Calculated properties

An In atom (neighbours O at 2.09, 2.12, 2.13, 2.15 and 2.18 Å; nearest metal Zn at 3.03 Å; 6.41 Å from the defect) at an O vacancy holding one H (charge 0; as H on metal; the missing O was bonded to 1 In and 2 Zn; nearest metals Zn at 1.8 Å, Zn at 2.0 Å, In at 2.1 Å, In at 3.2 Å and Zn at 3.3 Å) in a-In-Zn-O (cation ratio In:Zn = 1:2) was studied in HSE06 on r2SCAN geometries (remark: a learned potential made the glass; it may ionize in a larger cell; this form is never the stable one in HSE06), where its integrated s spin density within the atom's PAW sphere equals 0.005 electrons, its p-projected spin density integrated over the atomic PAW sphere equals 0.002 electrons and its on-site d spin population (PAW sphere) equals 0.001 electrons.

Within transition-state theory on RPBE with PBEsol's prefactor, an isolated Cu adatom on a pseudomorphic Ir monolayer on Rh(111) (remark: not checked against measurements; the added element's arrangement is assumed; only a scale, as the barrier is under 3 kT) is found to have a hopping rate per path in the easiest direction at 250 °C of 1.2e+11 s⁻¹ and a hopping rate per path in the easiest direction at 400 °C of 2.3e+11 s⁻¹.

Within r2SCAN with semicore states, a Ga atom (bonded to 4 O at 1.83 to 1.91 Å) (the lower in coupling of 2 such) in a-In-Ga-O (cation ratio In:Ga = 3:1) (sample 3, generated by quenching, no defect introduced) (remark: such values missed their lab check; a learned potential made the glass; the sign means little, as η is near 1) is found to have a ⁷¹Ga quadrupole coupling C_Q (eQV_zz/h) of -9.9 MHz.

L21 Pd2ZrAl was studied in r2SCAN (VASP) (remark: not checked against measurements; the lattice has imaginary phonons at 295 K in one or more functionals), where its total Fermi surface area, summed over both spins equals 27.3 Å⁻², its ⟨v_F⟩ equals 4.82 ×10⁵ m/s and its g(E_F), electronic density of states per atom at the Fermi level equals 0.634 states/(eV atom).

Within r²SCAN, Tc_Si in beta-Si3N4 (ground-state structure at each charge state q) (remark: the supercell may bias an open shell's anisotropy; not checked against measurements) is found to have a dE_f/dε for biaxial strain in the (001) plane, tension positive, q = 0 of -134 meV/%, a strain sensitivity of the defect formation energy under [100] uniaxial tensile stress, signed minimum over orientations (q = 0) of -91 meV/% and a highest slope of formation energy vs. tensile strain among defect orientations, uniaxial stress along [100], charge 0 of 7 meV/%.

The recoil ejection of O from the surface of α-quartz SiO2(0001) with 9.7 F per nm² (momentum imparted along the outward normal to O lying 1.87 Å below the uppermost atom and held to the surface by 2 O-Si bonds, 1.44 nm² surface cell at 0 K) was studied in r2SCAN molecular dynamics (remark: not checked against measurements), where its estimated final outward KE of ejected O following a recoil of 12.62 eV equals 0.20 eV and its estimated final outward KE of ejected O following a recoil of 13.62 eV equals 1.75 eV.

Within scalar-relativistic r2SCAN, the Nb–Nb pair (neutral atoms, isolated) (lowest-energy electronic solution found, head-on encounter, energy as E_CM) (remark: not checked against measurements) is found to have a r_min at 1000 eV of 0.661 Å and a r_min at 3000 eV of 0.4704 Å.

Within PBEsol + non-self-consistent spin-orbit coupling on rescaled r2SCAN geometries, an unsupported (100) film with a thickness of 1.72 nm, made of tetragonal TaAs (I4_1md) (10-layer slab at 300 K, current in the [010] direction) (remark: not checked against measurements) is found to have a conductance per unit width in the ballistic limit (Fermi energy shifted by -0.2 eV) of 3.71 G₀/nm, a conductance per unit width in the ballistic limit (Fermi energy shifted by -0.1 eV) of 3.56 G₀/nm, a conductance per unit width in the ballistic limit (Fermi energy shifted by +0.1 eV) of 2.85 G₀/nm and a conductance per unit width in the ballistic limit (Fermi energy shifted by +0.2 eV) of 3.33 G₀/nm.

the gas-phase reaction HN(CH3)2 + SiH(NH2)3 → H2 + Si(NH2)3(N(CH3)2) (second reactant: a molecular model of a hydride on nitride; surface modeled: silicon nitride) was studied in ωB97X-D3(BJ), where its H-H distance (new bond in the first product) equals 0.76 Å, its H-H Mayer bond order (new bond in the first product) equals 1.00, its length of the newly formed Si–N bond in the second product equals 1.72 Å, its Mayer's bond order for the new silicon-nitrogen bond in the second-listed product equals 1.11 and its partial atomic charge of silicon in the second product (Hirshfeld method) equals 0.47 e.

Within r2SCAN-D4//ωB97X-D3(BJ), the polar dissociation of an isolated SbI3 molecule to SbI2⁺ and I⁻ by electron impact (remark: not checked against measurements) is found to have a 0 K thermochemical limit for the reaction of 6.80 eV.

Within ωB97M-V//ωB97X-D3(BJ), the gas-phase dissociative ionization e⁻ + ZnEt(NEt2) → Zn(NEt2)⁺ + C2H5 + 2 e⁻ (remark: not checked against measurements) is found to have a 0 K thermochemical limit for the reaction of 10.13 eV.

an isolated pair of neutral Ni and Br atoms (lowest electronic state found, head-on collision, by centre-of-mass energy) was studied in scalar-relativistic Hartree-Fock (remark: not checked against measurements), where its r_min at 1 eV equals 1.829 Å, its r_min at 3 eV equals 1.724 Å, its r_min at 10 eV equals 1.514 Å, its r_min at 30 eV equals 1.278 Å, its r_min at 100 eV equals 1.008 Å and its r_min at 300 eV equals 0.797 Å.